{"compound": "amorphous Al2O3 with 7.2 OH per nm²", "system": "surface Al atom (bonded to 5 O, and to O of the adsorbate; 1.9 Å below the adsorbate-free surface's top heavy atom) beside intact adsorbed tBuCOOH, coverage 0.90 per nm²", "method": "HSE06 ΔSCF on r²SCAN+rVV10 geometries", "remark": "one small patch, and a learned potential made the glass; the surface is metastable, as it has a lower form", "binding energy offset of the aluminum 2p3/2 photoemission peak from the substrate's own peak [eV]": 0.84}